First-principles data

Crystal; Symmetry; Method; Remark; Result
Rb2NaBiF6; Fm-3m; DFT (r2SCAN); -; B0 39 GPa
Ta3Co8Si3; Fm-3m; DFT (r2SCAN); -; magnetization M 0.0 μB per atom
BaIn2O4; Fd-3m, cubic; r2SCAN+rVV10; -; magnetization M 0.0 μB per atom
ErPd2Pb; Fm-3m; DFT (r2SCAN); -; volume per atom 20 Å³ per atom
Mn3FeO4; I222, orthorhombic; r2SCAN+U; the magnetic order is undecided; magnetization M 0.0 μB per atom
Na(H2SO4)(HSO4); P1, triclinic; r2SCAN+rVV10; -; "crystal density 2.28 g/cm^3; energy relative to competing phases 22 meV per atom; cohesive energy Ec 4.07 eV atom⁻¹"
Cu3Co3O8; R-3m, rhombohedral; r2SCAN+U; -; enthalpy of formation -1.0 eV atom⁻¹
Rh2InAl; Fm-3m, cubic; DFT (r2SCAN); -; enthalpy of formation -0.8 eV atom⁻¹